cubic AgCu (No. 221), on the lattice of PdCu
functional: HSE12s
DOS near E$_F$ (about ±0.2 eV): 0.231 states/eV per atom

CaRuPtSi2 (I-4m2)
functional: optB86b-vdW
DOS near E$_F$ (about ±0.2 eV): 0.318 states/eV per atom

monoclinic Ta$_2$Li (No. 11), on the lattice of Ta2Cu
functional: HSE06 hybrid DFT
DOS near E$_F$ (about ±0.2 eV): 0.766 states/eV per atom

cubic TiAl (titanium monoaluminide) (No. 227)
functional: AM05
DOS near E$_F$ (about ±0.2 eV): 1.165 states/eV per atom
average band velocity magnitude at E$_F$: 2.742 10⁵ m/s
spin polarisation of the electronic states near the Fermi level: -11.71 %
largest on-site spin moment: 0.927 μ_B

tetragonal ReAg$_8$ (No. 139)
functional: optB86b-vdW+SOC
DOS near E$_F$ (about ±0.2 eV): 0.629 states/eV per atom
largest on-site spin moment: 1.150 μ_B
highest atom-resolved orbital moment m$_L$ in absolute value: 0.284 μ_B

tetragonal MoPdZn$_2$ (No. 123)
functional: WC
DOS near E$_F$ (about ±0.2 eV): 0.498 states/eV per atom
average band velocity magnitude at E$_F$: 5.540 10⁵ m/s

tetragonal LuGeTe (No. 129), on the lattice of ScGeTe
functional: DFT-LDA
DOS near E$_F$ (about ±0.2 eV): 0.438 states/eV per atom

Cr3N2 (R-3m), -0.8% uniaxial strain along [1-100]
functional: r2SCAN meta-GGA
DOS near E$_F$ (about ±0.2 eV): 0.694 states/eV per atom
strain energy: 0.848 meV atom⁻¹
uniaxial stress σ (positive in tension): -4.131 GPa

orthorhombic Ba$_2$Zn$_4$AlGaGe$_2$ (No. 38)
functional: AM05
DOS near E$_F$ (about ±0.2 eV): 0.360 states/eV per atom

monoclinic TiAg$_2$In (No. 10)
functional: DFT (PBEsol)
DOS near E$_F$ (about ±0.2 eV): 0.644 states/eV per atom
average band velocity magnitude at E$_F$: 3.495 10⁵ m/s
intraband plasma frequency ω$_p$ (isotropic average): 4.110 eV
bulk resistivity × MFP, directional mean: 13.21 10⁻¹⁶ Ω m²

monoclinic Nb$_4$CN (No. 12)
functional: DFT (PBEsol)
DOS near E$_F$ (about ±0.2 eV): 0.421 states/eV per atom
G$_{VRH}$: 122.8 GPa
E$_{VRH}$: 315.4 GPa
intraband plasma frequency ω$_p$ (isotropic average): 4.742 eV
bulk resistivity × MFP, directional mean: 11.79 10⁻¹⁶ Ω m²
VRH Poisson's ratio: 0.284

cubic CoIr$_7$ (No. 225)
functional: HSE06 hybrid DFT
DOS near E$_F$ (about ±0.2 eV): 0.561 states/eV per atom
spin polarisation of the electronic states near the Fermi level: -7.51 %
G$_{VRH}$: 222.5 GPa
E$_{VRH}$: 551.0 GPa
stiffness matrix element C11: 575.9 GPa
stiffness matrix element C12: 238.4 GPa

tetragonal YRe$_2$Ga$_2$C (No. 123)
functional: SCAN+rVV10
DOS near E$_F$ (about ±0.2 eV): 0.417 states/eV per atom

tetragonal CaScRh$_2$ (No. 123), on the lattice of CaYRh2
functional: HSE06 hybrid DFT
remark: doubtful
DOS near E$_F$ (about ±0.2 eV): 0.339 states/eV per atom
average band velocity magnitude at E$_F$: 6.614 10⁵ m/s

TiMoRh3Co3 (P-4m2)
functional: DFT (PBEsol)
DOS near E$_F$ (about ±0.2 eV): 0.787 states/eV per atom
G$_{VRH}$: 148.9 GPa
E$_{VRH}$: 377.1 GPa
stiffness matrix element C11: 411.9 GPa
stiffness matrix element C12: 204.4 GPa
stiffness matrix element C13: 194.5 GPa

IrPtCu2 (P4mm), on the lattice of IrNiCu2
functional: WC
DOS near E$_F$ (about ±0.2 eV): 0.845 states/eV per atom
average band velocity magnitude at E$_F$: 3.742 10⁵ m/s

tetragonal BeCu$_2$SnTe$_4$ (No. 121)
functional: optB86b-vdW
DOS near E$_F$ (about ±0.2 eV): 0.172 states/eV per atom

monoclinic V$_2$Al$_3$ (No. 12)
functional: optB86b-vdW
DOS near E$_F$ (about ±0.2 eV): 0.398 states/eV per atom

SrCu (R-3m), -3% uniaxial strain along [0001], other dimensions held
functional: MN12-L
DOS near E$_F$ (about ±0.2 eV): 0.629 states/eV per atom
average band velocity magnitude at E$_F$: 4.219 10⁵ m/s

Nb3Ru (Fm-3m)
functional: r2SCAN+SOC
DOS near E$_F$ (about ±0.2 eV): 0.569 states/eV per atom
average band velocity magnitude at E$_F$: 5.343 10⁵ m/s

tetragonal Ta$_3$Tl (No. 123), at 1.5 GPa
functional: r2SCAN+rVV10+SOC
DOS near E$_F$ (about ±0.2 eV): 0.498 states/eV per atom
average band velocity magnitude at E$_F$: 3.772 10⁵ m/s

trigonal barium silicide (No. 164), -1.5% biaxial strain in the (10-10) plane
functional: HSE06 hybrid DFT
DOS near E$_F$ (about ±0.2 eV): 0.218 states/eV per atom
average band velocity magnitude at E$_F$: 6.113 10⁵ m/s
strain energy: 4.301 meV atom⁻¹
mean biaxial stress (tension positive): -1.819 GPa

Ni2Ru3 (R-3m), on the lattice of Ni2Cu3
functional: rev-vdW-DF2
DOS near E$_F$ (about ±0.2 eV): 1.247 states/eV per atom

BaSnZnSb2 (Cmc21), at 2 GPa
functional: BEEF-vdW
DOS near E$_F$ (about ±0.2 eV): 0.155 states/eV per atom

orthorhombic TaRh$_2$B$_4$ (No. 71), -0.75% uniaxial strain along [001]
functional: SOGGA11
DOS near E$_F$ (about ±0.2 eV): 0.229 states/eV per atom
strain energy: 0.678 meV atom⁻¹
uniaxial stress σ (positive in tension): -2.941 GPa

PdAgZnIn (F-43m)
functional: rMGGAC
DOS near E$_F$ (about ±0.2 eV): 0.271 states/eV per atom
average band velocity magnitude at E$_F$: 12.91 10⁵ m/s

tetragonal NiAuIn$_4$ (No. 123)
functional: r2SCAN meta-GGA
DOS near E$_F$ (about ±0.2 eV): 0.350 states/eV per atom

rhombohedral CaLa$_2$CrO$_6$ (No. 148)
functional: DFT (PBEsol)
DOS near E$_F$ (about ±0.2 eV): 0.574 states/eV per atom
spin polarisation of the electronic states near the Fermi level: 100 %
largest on-site spin moment: 1.693 μ_B

rhombohedral Sc$_4$PdNi$_2$Cu (No. 166), +1.5% shear strain between [0001] and [1-100]
functional: DFT (PBEsol)
DOS near E$_F$ (about ±0.2 eV): 0.658 states/eV per atom
strain energy: 0.549 meV atom⁻¹
τ: 0.721 GPa

tetragonal Ti$_4$N$_5$ (No. 87)
functional: DFT (PBEsol)
DOS near E$_F$ (about ±0.2 eV): 0.215 states/eV per atom

orthorhombic YNiB$_2$ (No. 38), on the lattice of YNiC2
functional: r2SCAN meta-GGA
DOS near E$_F$ (about ±0.2 eV): 0.614 states/eV per atom
average band velocity magnitude at E$_F$: 2.720 10⁵ m/s

tetragonal NbNi$_4$ (No. 87), on the lattice of NbPt4
functional: LDA (VWN)
DOS near E$_F$ (about ±0.2 eV): 1.666 states/eV per atom